Calculated properties

compound, symmetry, case, functional, surface energy γ [J/m2]
CdPo, P63mc, (10-12) surface, DFT (PBEsol), 0.29